Simulation summary

## Ta2O5, (010) film, about 13 Å thick, with S for the outermost O
WC results
density of states within about 0.2 eV of the Fermi level: 0.279 states/eV per atom

## PtIrSi2 (space group #26), (010) surface plane, 6.0 Å film
optB88-vdW results
density of states within about 0.2 eV of the Fermi level: 0.416 states/eV per atom

## Mo3Nb2 (space group #12), (100) surface plane, 19.4 Å film
DFT (PBEsol) results
density of states within about 0.2 eV of the Fermi level: 0.629 states/eV per atom

## NiCoSi4 (space group #166), (11-20) surface plane, 7.5 Å film
AM05 results
density of states within about 0.2 eV of the Fermi level: 0.558 states/eV per atom

## InPd3, (100) film, about 8 Å thick ({110} on the underlying tetragonal axes), with Ta for the outermost In
DFT (PBEsol) results
density of states within about 0.2 eV of the Fermi level: 0.626 states/eV per atom

## In2Cd, (001) film, about 8 Å thick ({111} on the underlying cubic axes), with Sn for the outermost In
LDA (VWN)+SOC results
remark: doubtful: the k-mesh, or the interpolation on it, may be too coarse
density of states within about 0.2 eV of the Fermi level: 0.783 states/eV per atom

## ordered Hf0.5Ti0.5Si (space group #11), (010) surface plane, 7.4 Å film
r2SCAN meta-GGA results
density of states within about 0.2 eV of the Fermi level: 0.515 states/eV per atom

## NiPt5Ge3Si (space group #38), (010) surface plane, 6.9 Å film
DFT (PBEsol) results
density of states within about 0.2 eV of the Fermi level: 0.462 states/eV per atom

## Al4Li9 (space group #2), (100) surface plane, 13.0 Å film
DFT-LDA results
density of states within about 0.2 eV of the Fermi level: 0.405 states/eV per atom

## Ni2RuSi6 (space group #164), (10-10) surface plane, 10.0 Å film
BLYP results
density of states within about 0.2 eV of the Fermi level: 0.322 states/eV per atom

## rocksalt HfN, (001) surface plane, 11.2 Å film
r2SCAN meta-GGA results
density of states within about 0.2 eV of the Fermi level: 0.297 states/eV per atom

## CrB-type CaSi, (001) surface plane, 3.9 Å film
DFT (PBE) results
density of states within about 0.2 eV of the Fermi level: 1.236 states/eV per atom